Simulation summary

C11H13N2O5PZn in P21
functional: r2SCAN+rVV10
n(C 2p) per atom summed over filled states: 2.7
normalized first moment of the occupied C 2p projected density of states about the VBM: -5.22 eV
n(P 3p) per atom summed over filled states: 1.4
normalized first moment of the occupied P 3p projected density of states about the VBM: -7.03 eV
n(O 2p) per atom summed over filled states: 5.0
normalized first moment of the occupied O 2p projected density of states about the VBM: -4.46 eV

FePaF6 in Immm
functional: r2SCAN+U
n(F 2p) per atom summed over filled states: 5.5
normalized first moment of the occupied F 2p projected density of states about the VBM: -6.67 eV

Fr2BeTe2 in Ibam
functional: r2SCAN+rVV10
n(Te 5s) per atom summed over filled states: 1.7
normalized first moment of the occupied Te 5s projected density of states about the VBM: -10.00 eV
n(Te 5p) per atom summed over filled states: 4.8
normalized first moment of the occupied Te 5p projected density of states about the VBM: -1.34 eV

Ti5O9 in P-1
functional: r2SCAN+U
n(Ti 3d) per atom summed over filled states: 2.0
normalized first moment of the occupied Ti 3d projected density of states about the VBM: -4.95 eV
n(O 2p) per atom summed over filled states: 4.9
normalized first moment of the occupied O 2p projected density of states about the VBM: -5.06 eV

NaTl3F6 in Fm-3m
functional: r²SCAN
n(Tl 6s) per atom summed over filled states: 1.4
normalized first moment of the occupied Tl 6s projected density of states about the VBM: -2.07 eV
n(Tl 6p) per atom summed over filled states: 0.5
normalized first moment of the occupied Tl 6p projected density of states about the VBM: -2.60 eV
n(F 2p) per atom summed over filled states: 5.6
normalized first moment of the occupied F 2p projected density of states about the VBM: -1.80 eV

CoIn2 in P-1
functional: r²SCAN
n(Co 3d) per atom summed over filled states: 7.9
centroid of the occupied Co 3d PDOS (E_F = 0): -2.15 eV
n(In 5s) per atom summed over filled states: 1.2
centroid of the occupied In 5s PDOS (E_F = 0): -5.47 eV
n(In 5p) per atom summed over filled states: 2.1
centroid of the occupied In 5p PDOS (E_F = 0): -3.78 eV

Fe3Rh4Ga in P4/mmm
functional: r²SCAN
n(Ga 4p) per atom summed over filled states: 2.4
centroid of the occupied Ga 4p PDOS (E_F = 0): -4.42 eV

Mg14AlCrO16 in Pmmm
functional: r2SCAN+U
n(Al 3p) per atom summed over filled states: 0.7
normalized first moment of the occupied Al 3p projected density of states about the VBM: -9.16 eV
n(Cr 3d) per atom summed over filled states: 5.0
normalized first moment of the occupied Cr 3d projected density of states about the VBM: -2.05 eV
n(O 2p) per atom summed over filled states: 5.5
normalized first moment of the occupied O 2p projected density of states about the VBM: -7.32 eV

La2Mn2Ge2N in C2/m
functional: r²SCAN
n(La 5d) per atom summed over filled states: 2.0
centroid of the occupied La 5d PDOS (E_F = 0): -2.67 eV
n(La 4f) per atom summed over filled states: 0.2
centroid of the occupied La 4f PDOS (E_F = 0): -1.88 eV
n(Mn 3d) per atom summed over filled states: 5.5
centroid of the occupied Mn 3d PDOS (E_F = 0): -3.01 eV

PtZnGa in Cm
functional: r²SCAN
n(Ga 4p) per atom summed over filled states: 2.4
centroid of the occupied Ga 4p PDOS (E_F = 0): -3.78 eV

AgCo(SeO4)2 in C2/m
functional: r2SCAN+U
n(Ag 4d) per atom summed over filled states: 9.4
normalized first moment of the occupied Ag 4d projected density of states about the VBM: -2.51 eV
n(Co 3d) per atom summed over filled states: 7.1
normalized first moment of the occupied Co 3d projected density of states about the VBM: -2.47 eV
n(Se 4p) per atom summed over filled states: 1.4
normalized first moment of the occupied Se 4p projected density of states about the VBM: -6.19 eV

AuIn3Ga3Ge2 in P-62m
functional: r²SCAN
n(Au 5d) per atom summed over filled states: 9.5
centroid of the occupied Au 5d PDOS (E_F = 0): -5.52 eV
n(In 5s) per atom summed over filled states: 1.3
centroid of the occupied In 5s PDOS (E_F = 0): -4.37 eV
n(In 5p) per atom summed over filled states: 1.5
centroid of the occupied In 5p PDOS (E_F = 0): -4.51 eV

La2AgAuSn2 in P3m1
functional: r²SCAN
n(Au 5d) per atom summed over filled states: 9.6
centroid of the occupied Au 5d PDOS (E_F = 0): -5.16 eV
n(Sn 5s) per atom summed over filled states: 1.4
centroid of the occupied Sn 5s PDOS (E_F = 0): -7.78 eV
n(Sn 5p) per atom summed over filled states: 3.1
centroid of the occupied Sn 5p PDOS (E_F = 0): -2.41 eV

ZrCoPdAl in F-43m
functional: r²SCAN
n(Al 3p) per atom summed over filled states: 2.5
centroid of the occupied Al 3p PDOS (E_F = 0): -3.17 eV

tetragonal LaOCl in P4/nmm
functional: r²SCAN
n(La 5d) per atom summed over filled states: 1.2
normalized first moment of the occupied La 5d projected density of states about the VBM: -1.81 eV
n(La 4f) per atom summed over filled states: 0.2
normalized first moment of the occupied La 4f projected density of states about the VBM: -0.89 eV
n(O 2p) per atom summed over filled states: 4.7
normalized first moment of the occupied O 2p projected density of states about the VBM: -1.02 eV

NiCmO3 in Pnma
functional: r2SCAN+U
n(O 2p) per atom summed over filled states: 4.9
centroid of the occupied O 2p PDOS (E_F = 0): -3.11 eV

CuIrS2 in C2/m
functional: r²SCAN
n(Cu 3d) per atom summed over filled states: 9.7
normalized first moment of the occupied Cu 3d projected density of states about the VBM: -2.44 eV
n(Ir 5d) per atom summed over filled states: 7.6
normalized first moment of the occupied Ir 5d projected density of states about the VBM: -3.22 eV
n(S 3p) per atom summed over filled states: 4.5
normalized first moment of the occupied S 3p projected density of states about the VBM: -4.94 eV

Sc6Au2CO in Fm-3m
functional: r²SCAN
n(O 2p) per atom summed over filled states: 5.0
centroid of the occupied O 2p PDOS (E_F = 0): -6.71 eV

EuCdSn in P63mc
functional: r²SCAN
n(Eu 5d) per atom summed over filled states: 1.8
centroid of the occupied Eu 5d PDOS (E_F = 0): -2.92 eV
n(Eu 4f) per atom summed over filled states: 6.9
centroid of the occupied Eu 4f PDOS (E_F = 0): -0.36 eV
n(Cd 4d) per atom summed over filled states: 9.9
centroid of the occupied Cd 4d PDOS (E_F = 0): -9.45 eV

Ag3TiTe4 in P-43m
functional: r2SCAN+rVV10
n(Te 5p) per atom summed over filled states: 4.5
centroid of the occupied Te 5p PDOS (E_F = 0): -2.15 eV

SnAtCl in Pnma
functional: r2SCAN+rVV10
n(Sn 5s) per atom summed over filled states: 1.9
normalized first moment of the occupied Sn 5s projected density of states about the VBM: -5.28 eV
n(Sn 5p) per atom summed over filled states: 1.6
n(At 6p) per atom summed over filled states: 5.1
normalized first moment of the occupied At 6p projected density of states about the VBM: -1.47 eV
n(Cl 3p) per atom summed over filled states: 5.4

Mg3Rh2IrIn3 in P-62m
functional: r²SCAN
n(In 5p) per atom summed over filled states: 2.5
centroid of the occupied In 5p PDOS (E_F = 0): -3.34 eV

SrBiS2F in P4/nmm
functional: r2SCAN+rVV10
n(Bi 6s) per atom summed over filled states: 1.9
normalized first moment of the occupied Bi 6s projected density of states about the VBM: -10.19 eV
n(Bi 6p) per atom summed over filled states: 2.0
normalized first moment of the occupied Bi 6p projected density of states about the VBM: -3.36 eV
n(S 3p) per atom summed over filled states: 4.8
normalized first moment of the occupied S 3p projected density of states about the VBM: -1.84 eV

Sc2CoPdC in P4/mmm
functional: r²SCAN
n(Sc 3d) per atom summed over filled states: 1.8
centroid of the occupied Sc 3d PDOS (E_F = 0): -2.44 eV
n(Co 3d) per atom summed over filled states: 7.7
centroid of the occupied Co 3d PDOS (E_F = 0): -2.44 eV
n(Pd 4d) per atom summed over filled states: 9.3
centroid of the occupied Pd 4d PDOS (E_F = 0): -3.17 eV